First-principles data

[DFT-PBE] HfWO5 (I4mm), pressure: 6 GPa (remark: doubtful): hole effective mass mh* harmonically averaged over directions = 1.635 m_e
[DFT-PBEsol] RbH8InN4 (P4/n), (001)-plane biaxial strain: -0.75%: average electron effective mass = 0.40 m_e
[PET-MAD-S 1.6+D3(BJ) (machine-learned potential)] Zr4CAs4 (I4/mmm), at 1 GPa: atomic volume = 25.6 Å^3/atom
[DFT-PBE] LaCuOSe (P4/nmm), constrained to the LaCuOTe lattice: average nearest-neighbor distance = 2.514 Å, avg. NN distance at the Se site (4 neighbors) = 2.601 Å
[DFT-PBE] FeAu7 (Im-3m): electronic density of states near the Fermi level (within about 0.2 eV) = 0.822 states/eV per atom, electron spin polarization in an energy window around EF = -55.81 %, maximum local spin moment = 3.105 μ_B
[DFT-r2SCAN] Al7P4As3 (Cm): calculated energy band gap = 1.78 eV
[DFT-PBEsol] Sr2PbHfO6 (P4/mmm): ρ = 7.588 g/cm³, a-axis length = 4.162 Å, c = 8.299 Å, avg. NN distance at the Hf site (6 neighbors) = 2.061 Å
[DFT-PBE] Li8PbO6 (R-3): lowest optical phonon frequency at Γ (imaginary shown as negative) = 168.6 cm-1